Formula & Space group & Method & Result \\
\hline
SrY$_{2}$ZnO$_{5}$ & Pna2$_{1}$ & r2SCAN & magnetic moment 0.00 μB per atom \\
Pa$_{2}$CrSi$_{2}$ & Cmmm & r2SCAN & density 9.49 g/cm³; energy above competing phases 193 meV/atom; cohesive energy 5.33 eV/atom; states at Fermi level 1.07 per eV per atom \\